{"formula": "Cs2ScAlF4Cl4", "sg": "I4/mmm", "xc": "SG4", "remark": "doubtful", "hole mass (harmonic mean over directions) [m_e]": 1.455}
{"formula": "K3AgH4", "sg": "Imm2", "xc": "HLE16", "mean electron mass [m_e]": 0.90}